Formula  Space group  Case  Functional  Remark  Bulk modulus B [GPa]
CoPtNi4Al8  P2/m  -  MACE-MPA-0 (machine-learned potential)  -  145
HfZrCuNiSn4  Pmm2  -  MACE-MPA-0 (machine-learned potential)  -  104
Yb2O2Se  P-3m1, trigonal  under an applied pressure of 3 GPa  DFT-PBEsol  -  144
YOI  R-3m, rhombohedral  -  HSE06+D3  -  30
UTi2  Fd-3m  -  DFT-r2SCAN  -  103
Zn3Hg2STe4  R3m, rhombohedral  -  DFT-r2SCAN  -  47
Ru2CuAl  P4/mmm  -  PET-OMat-S (machine-learned potential)  -  202
Fe3TlCd2  P4/mmm, tetragonal  -  SevenNet-l3i5 (machine-learned potential)  -  131
Mg2Fe3Al  R-3m  -  PET-OMat-S (machine-learned potential)  -  90
YFe  P63/mmc  -  PET-OMat-S (machine-learned potential)  -  81
VCuSn2  P4/mmm, tetragonal  -  DFT-r2SCAN  not the ground state; doubtful  106
YGaF6  Fm-3m, cubic  -  DFT-PBEsol  -  95